DFT results

Compound & System & Method & Remark & Result \\
\hline
substitutional In at a site 4.6 Å below the Ta(110) surface & - & rev-vdW-DF2 & this method missed its lab check on pure metals & substitution energy (In taken from gaseous InH3 minus 3/2 H2, Ta returned to solid Ta) -1.86 eV \\
substitutional Zr at a site 4.3 Å below the Rh(111) surface & - & rev-vdW-DF2 & this method missed its lab check on pure metals & substitution energy (Zr taken from solid Zr, Rh returned to solid Rh) -2.12 eV \\
substitutional Ti at a lattice site 1.7 Å below the ferromagnetic Ni(100) surface & - & BEEF-vdW on rescaled rev-vdW-DF2 geometries & the same calculation in rev-vdW-DF2 missed its lab check on pure metals & substitution energy (Ti taken from solid Ti, Ni returned to ferromagnetic solid Ni) -1.62 eV; segregation energy (from the like site 5.2 Å deep, negative if this site is favored) -0.16 eV \\
Mo substituting for one Ni atom at a depth of 3.3 Å in Ni/Si-terminated NiSi(010) & axes b < a < c & BEEF-vdW on rescaled rev-vdW-DF2 geometries & the same calculation in rev-vdW-DF2 missed its lab check on pure metals & substitution energy (Mo taken from solid Mo, Ni returned to ferromagnetic solid Ni) 1.43 eV; segregation energy (from the like site 5.0 Å deep, negative if this site is favored) -0.14 eV \\
substitutional Hf at a lattice site 4.0 Å below the stepped Mo(321) surface & - & r²SCAN+rVV10 on rescaled rev-vdW-DF2 geometries & the same calculation in rev-vdW-DF2 missed its lab check on pure metals & substitution energy (Hf taken from solid Hf, Mo returned to solid Mo) -0.46 eV \\
substitutional Ge at the Ni site 4.3 Å below the Al-terminated NiAl(100) surface & - & RPBE on rescaled rev-vdW-DF2 geometries & the same calculation in rev-vdW-DF2 missed its lab check on pure metals; the clean slab may be magnetic; run without spin, though it may be magnetic & substitution energy (Ge taken from solid Ge, Ni returned to ferromagnetic solid Ni) 2.48 eV \\
substitutional As on one Si site 0.4 Å below the Si-terminated TaSi$_2$(10$\bar{1}$2) surface & - & r²SCAN+rVV10 on rescaled rev-vdW-DF2 geometries & the same calculation in rev-vdW-DF2 missed its lab check on pure metals & substitution energy (As taken from gaseous AsH3 minus 3/2 H2, Si returned to solid Si) -1.51 eV; segregation energy (from the like site 4.2 Å deep, negative if this site is favored) -1.34 eV \\
substitutional As at a site 2.2 Å below the Ti(0001) surface & - & rev-vdW-DF2 & this method missed its lab check on pure metals; magnetic, but relaxed without spin & substitution energy (As taken from gaseous AsH3 minus 3/2 H2, Ti returned to solid Ti) -2.37 eV; segregation energy (from the like site 4.5 Å deep, negative if this site is favored) 0.35 eV \\
Ru(0001) with one top-layer Ru atom replaced by W & - & rev-vdW-DF2 & this method missed its lab check on pure metals & substitution energy (W taken from solid W, Ru returned to solid Ru) -0.17 eV; segregation energy (from the like site 4.2 Å deep, negative if this site is favored) 0.03 eV \\
As in place of one N atom in the top plane of the TiN(100) surface & As relaxes off the site & rev-vdW-DF2 & this method missed its lab check on pure metals & substitution energy (As taken from gaseous AsH3 minus 3/2 H2, N returned to gaseous NH3 minus 3/2 H2) -0.55 eV \\
substitutional I at a site 3.8 Å below the Ir(100) surface & - & RPBE on rescaled rev-vdW-DF2 geometries & the same calculation in rev-vdW-DF2 missed its lab check on pure metals; the real surface reconstructs, unlike this one & substitution energy (I taken from gaseous HI minus ½ H2, Ir returned to solid Ir) 5.00 eV \\
N in place of one Sc atom 4.9 Å below the Al/Sc-terminated Al3Sc(111) surface & N relaxes off the site & rev-vdW-DF2 & this method missed its lab check on pure metals & substitution energy (N taken from gaseous NH3 minus 3/2 H2, Sc returned to solid Sc) 2.23 eV \\
Ta in place of one Mo atom 0.6 Å below the Si-terminated Mo3Si(110) surface & - & rev-vdW-DF2 & this method missed its lab check on pure metals & substitution energy (Ta taken from solid Ta, Mo returned to solid Mo) -0.46 eV; segregation energy (from the like site 4.1 Å deep, negative if this site is favored) -0.29 eV \\
substitutional Al on the Ta site in amorphous Ni$_{50}$Ta$_{50}$ & mean over sites & PBEsol on r²SCAN geometries & not checked against measurements; a learned potential made the glass; only 2 sites gave a value & substitution energy (against bulk Al and bulk Ta) -0.79 eV \\
substitutional Br on one Si site 5.1 Å below the Si-terminated PtSi(011) surface & axes b < a < c & rev-vdW-DF2 & this method missed its lab check on pure metals & substitution energy (Br taken from gaseous HBr minus ½ H2, Si returned to solid Si) 3.14 eV \\
In in place of one W atom 5.1 Å below the Si-terminated tetragonal WSi2(112) surface & - & BEEF-vdW on rescaled rev-vdW-DF2 geometries & the same calculation in rev-vdW-DF2 missed its lab check on pure metals & substitution energy (In taken from gaseous InH3 minus 3/2 H2, W returned to solid W) 2.28 eV \\
substitutional Ta at a top-layer Si site of Co/Si-terminated CoSi(100) & - & rev-vdW-DF2 & this method missed its lab check on pure metals; the clean slab may be magnetic & substitution energy (Ta taken from solid Ta, Si returned to solid Si) 1.13 eV \\
aluminum replacing one titanium atom 4.5 Å below the silicon-terminated (021) face of C49-TiSi$_2$ & axes a < c < b & r²SCAN+rVV10 on rescaled rev-vdW-DF2 geometries & the same calculation in rev-vdW-DF2 missed its lab check on pure metals; the real surface would probably be partly covered by its own adatoms; metastable, as a structure with a displaced host atom lies lower & substitution energy (Al taken from solid Al, Ti returned to solid Ti) 3.66 eV \\
In in place of one Si atom in the top plane of the Si-terminated NbSi2(10-12) surface & - & BEEF-vdW on rescaled rev-vdW-DF2 geometries & the same calculation in rev-vdW-DF2 missed its lab check on pure metals & substitution energy (In taken from gaseous InH3 minus 3/2 H2, Si returned to solid Si) -1.48 eV; segregation energy (from the like site 4.1 Å deep, negative if this site is favored) -1.54 eV \\
substitutional Al on the Ru site in amorphous Ru$_{50}$Ti$_{50}$ & mean over sites & DFT-r2SCAN & not checked against measurements; a learned potential made the glass & substitution energy (against bulk Al and bulk Ru) -0.44 eV \\
Ni-terminated δ-Ni$_2$Si(100) with In substituted for one Ni atom 4.4 Å below the surface & axes b < a < c & rev-vdW-DF2 & this method missed its lab check on pure metals; the clean slab may be magnetic & substitution energy (In taken from gaseous InH3 minus 3/2 H2, Ni returned to ferromagnetic solid Ni) 0.47 eV \\
substitutional C at a site 3.1 Å below the W(100) surface & C relaxes off the site & rev-vdW-DF2 & this method missed its lab check on pure metals & substitution energy (C taken from gaseous CH4 minus 2 H2, W returned to solid W) 4.03 eV; segregation energy (from the like site 4.6 Å deep, negative if this site is favored) -0.01 eV \\
substitutional Ag on the Cu site in amorphous Cu$_{50}$Ta$_{50}$ & mean over sites & PBEsol on r²SCAN geometries & not checked against measurements; a learned potential made the glass; only 2 sites gave a value & substitution energy (against bulk Ag and bulk Cu) 0.79 eV \\
Ta in place of one Cu atom 2.5 Å below the Cu(110) surface & - & r²SCAN+rVV10 on rescaled rev-vdW-DF2 geometries & the same calculation in rev-vdW-DF2 missed its lab check on pure metals & substitution energy (Ta taken from solid Ta, Cu returned to solid Cu) 1.11 eV; segregation energy (from the like site 3.7 Å deep, negative if this site is favored) -0.23 eV \\
Sn in place of one Si atom in the top plane of the Si-terminated CoSi2(111) surface & - & rev-vdW-DF2 & this method missed its lab check on pure metals; the thin clean slab is slightly more stable with its upper planes slid & substitution energy (Sn taken from solid α-Sn, Si returned to solid Si) -0.09 eV; segregation energy (from the like site 6.1 Å deep, negative if this site is favored) -1.79 eV \\
substitutional Ge at a top-layer Al site of the Al-terminated Al$_3$Ta(110) surface & - & RPBE on rescaled rev-vdW-DF2 geometries & the same calculation in rev-vdW-DF2 missed its lab check on pure metals & substitution energy (Ge taken from solid Ge, Al returned to solid Al) -0.05 eV; segregation energy (from the like site 5.3 Å deep, negative if this site is favored) -0.64 eV \\
Pt(111) with one top-layer Pt atom replaced by Cu & - & RPBE on rescaled rev-vdW-DF2 geometries & the same calculation in rev-vdW-DF2 missed its lab check on pure metals & substitution energy (Cu taken from solid Cu, Pt returned to solid Pt) -0.16 eV; segregation energy (from the like site 4.6 Å deep, negative if this site is favored) 0.37 eV \\
substitutional Br at a site 2.3 Å below the Pd(111) surface & - & RPBE on rescaled rev-vdW-DF2 geometries & the same calculation in rev-vdW-DF2 missed its lab check on pure metals & substitution energy (Br taken from gaseous HBr minus ½ H2, Pd returned to solid Pd) 1.96 eV; segregation energy (from the like site 4.5 Å deep, negative if this site is favored) -0.01 eV \\
substitutional Cu on the Nb site in amorphous NbN & mean over sites & PBEsol on r²SCAN geometries & not checked against measurements; a learned potential made the glass & substitution energy (against bulk Cu and bulk Nb) 2.61 eV \\
B in place of one N atom 4.8 Å below the N-terminated ε-TaN(10-11) surface & - & RPBE on rescaled rev-vdW-DF2 geometries & the same calculation in rev-vdW-DF2 missed its lab check on pure metals & substitution energy (B taken from gaseous BH3 minus 3/2 H2, N returned to gaseous NH3 minus 3/2 H2) 0.55 eV \\
substitutional Ru on the Ta site in amorphous Ta$_{50}$N$_{32}$O$_{18}$ & mean over sites & PBEsol on r²SCAN geometries & not checked against measurements; a learned potential made the glass & substitution energy (against bulk Ru and bulk Ta) 1.17 eV \\
Mg in place of one Al atom 5.5 Å below the Al-terminated γ-TiAl(110) surface & indices of the four-atom cell & r²SCAN+rVV10 on rescaled rev-vdW-DF2 geometries & the same calculation in rev-vdW-DF2 missed its lab check on pure metals; the slab may have a lower magnetic state & substitution energy (Mg taken from solid Mg, Al returned to solid Al) 1.49 eV \\